Computed values

r²SCAN-D4/SMD//B3LYP-D4 predicts that aqueous Ga-P scission with H₃PO₄ as the etching species (Ga(OH)₂(H₂O)-PH₂ cluster for GaP) (3 additional explicit H₂O, etchant at 1 mol L⁻¹, path starting with binding of the new group at the metal center) (remark: this method missed its lab check; includes the metal's uptake of water; the metal may hold too few waters) has a complexation free energy at 25 °C (reactant complex minus separated reactants) of -30.5 kJ/mol, a ΔG‡(TS1) vs. separated reactants (Ga–O formation, 25 °C) of -4.4 kJ/mol, a ΔG(INT1) at 25 °C relative to separated reactants (scissile bond intact, incoming non-water ligand coordinated to the metal) of -49.4 kJ/mol, a ΔG‡ of TS2 (2 H transfers) measured from the separated reactants at 25 °C of 6.5 kJ/mol, a Gibbs free energy of the second intermediate (bond intact, new non-water ligand on the metal) relative to the separated reactants at 25 °C of -28.6 kJ/mol and a Gibbs free energy of the product complex relative to the separated reactants at 25 °C of -44.3 kJ/mol.

r²SCAN-D4/SMD//B3LYP-D4 predicts that Si-H scission by F⁻(aq) (SiGe model cluster: SiH(GeH₃)F-H) (3 additional explicit water molecules, 1 M etchant, associative mechanism) (remark: this method missed its lab check) has a complexation free energy at 25 °C (reactant complex minus separated reactants) of 38.0 kJ/mol, a free energy of the adduct intermediate relative to the isolated reactants at 25 °C of 0.9 kJ/mol, a Gibbs energy of the second transition state relative to the separated reactants (Si-O forms, Si-H breaks and 2 H transfers, 25 °C) of 76.0 kJ/mol and a Gibbs free energy of the product complex relative to the separated reactants at 25 °C of -86.2 kJ/mol.

r²SCAN-D4/SMD//B3LYP-D4 predicts that the splitting of the silicon model compound SiH₂(OH)-SiH₂SiH₃ at the Si-Si bond by the HF₂⁻ anion in water (3 additional explicit water molecules, 1 M etchant, associative mechanism) (remark: this method missed its lab check) has a complexation free energy at 25 °C (reactant complex minus separated reactants) of 14.1 kJ/mol, a ΔG‡(TS1) vs. separated reactants (Si–F formation, 25 °C) of 47.3 kJ/mol, a relative free energy ΔG of the adduct IM1 at 25 °C (separated reactants taken as zero) of 30.6 kJ/mol, a free energy of the Si–Si cleavage transition state TS2 at 25 °C relative to the reactants at infinite separation of 52.6 kJ/mol, a second-intermediate free energy referenced to the free reactants (bond broken, entering group bonded to the centre, 25 °C) of 35.8 kJ/mol and a Gibbs free energy of TS3 (2 H transfers) relative to the separated reactants at 25 °C of 35.8 kJ/mol.

ωB97M-V/C-PCM//B3LYP-D4 gives the wet-etch step in which aqueous HF₂⁻ breaks the Ge-Si bond of the SiGe cluster model Ge(SiH₃)₂F-SiH₃ (adduct-free direct pathway, 1 M etchant, 3 added explicit waters) (remark: this method missed its lab check) a complexation free energy at 25 °C (reactant complex minus separated reactants) of 16.1 kJ/mol, a Gibbs energy of the transition state relative to the separated reactants (Ge-F forms, Si-F forms, Ge-Si breaks and H transfer, 25 °C) of 153.8 kJ/mol and a Gibbs free energy of the product complex relative to the separated reactants at 25 °C of -8.0 kJ/mol.

ωB97M-V/C-PCM//B3LYP-D4 gives the aqueous cleavage of the Zn-O bond of Zn(OH)(H2O)2-OSn(OH)3 (a cluster model of an oxide of In, Ga, Zn or Sn, such as IGZO or ITO) by oxalic acid (3 additional explicit H₂O, etchant at 1 mol L⁻¹, path starting with binding of the new group at the metal center) (remark: this method missed its lab check; includes the metal's uptake of water; the metal may hold too few waters; forms with a further bridge, which can be much lower, were left out) a complexation free energy at 25 °C (reactant complex minus separated reactants) of -103.2 kJ/mol, a ΔG‡(TS1) vs. separated reactants (Zn–O formation, 25 °C) of -97.6 kJ/mol, a ΔG(INT1) at 25 °C relative to separated reactants (scissile bond intact, incoming non-water ligand coordinated to the metal) of -141.8 kJ/mol, a Gibbs free energy of the second intermediate (bond intact, new non-water ligand on the metal) relative to the separated reactants at 25 °C of -129.5 kJ/mol, a free energy of the third transition state (Zn-O bond breaking) with respect to the isolated reactants at 25 °C of -116.7 kJ/mol and a Gibbs free energy of the product complex relative to the separated reactants at 25 °C of -113.5 kJ/mol.

PBE0-D3(BJ)/SMD//B3LYP-D4 predicts that Sn-O bond breaking by F⁻(aq) in SnO₂ modeled as a Sn(OH)₂F-OSn(OH)₃ cluster (3 additional explicit H₂O, etchant at 1 mol L⁻¹, path starting with binding of the new group at the metal center) (remark: this method missed its lab check; includes the metal's uptake of water; the metal may hold too few waters; forms with a further bridge, which can be much lower, were left out) has a complexation free energy at 25 °C (reactant complex minus separated reactants) of -80.6 kJ/mol, a ΔG‡(TS1) vs. separated reactants (Sn–F formation, 25 °C) of -64.3 kJ/mol, a relative free energy of the pre-cleavage intermediate carrying a new non-aqua ligand on the metal (25 °C, sum of isolated reactants set to zero) of -121.6 kJ/mol, a ΔG of TS2 vs. separated reactants (Sn–O cleavage, 25 °C) of -71.0 kJ/mol and a Gibbs free energy of the product complex relative to the separated reactants at 25 °C of -87.1 kJ/mol.

LC-ωPBE-D3(BJ)/SMD//B3LYP-D4 gives the NH₃-assisted oxidation by H₂O₂ in water of the Si-Ge bond in a SiH₂(GeH₃)-GeH₃ cluster representing SiGe (+3 explicit H2O, [preassociated etchant] = 1 M, stepwise oxidation) (remark: this method missed its lab check) a complexation free energy at 25 °C (reactant complex minus separated reactants) of 26.3 kJ/mol, a ΔG‡(TS1) vs. separated reactants (Si–O formation, 25 °C) of 62.6 kJ/mol, a free energy of the adduct intermediate relative to the isolated reactants at 25 °C of 60.4 kJ/mol, a Gibbs energy of the second transition state relative to the separated reactants (Ge-O forms, Si-Ge breaks, O-O breaks and 2 H transfers, 25 °C) of 114.0 kJ/mol and a Gibbs free energy of the product complex relative to the separated reactants at 25 °C of -386.1 kJ/mol.

LC-ωPBE-D3(BJ)/SMD//B3LYP-D4 gives the aqueous cleavage of the Ga-O bond of Ga(OH)2(H2O)-OSn(OH)3 (a cluster model of an oxide of In, Ga, Zn or Sn, such as IGZO or ITO) by H3PO4 (3 further explicit waters, etchant at 1 mol/L, a path on which the metal first binds the new group) (remark: this method missed its lab check; includes the metal's uptake of water; the metal may hold too few waters; forms with a further bridge, which can be much lower, were left out) a complexation free energy at 25 °C (reactant complex minus separated reactants) of -71.7 kJ/mol, a Gibbs free energy of the first transition state (Ga-O bond formation and H transfer) relative to the separated reactants at 25 °C of -64.7 kJ/mol, a relative free energy of the pre-cleavage intermediate carrying a new non-aqua ligand on the metal (25 °C, sum of isolated reactants set to zero) of -87.6 kJ/mol and a Gibbs free energy of the product complex relative to the separated reactants at 25 °C of -69.3 kJ/mol.